crystal; functional; calculated smallest direct band-gap energy E_g,dir [eV]; lab value
PbFCl-type BiOBr; revPBE+D3; 2.43; smallest direct gap 3.0 eV (293 K, optical absorption)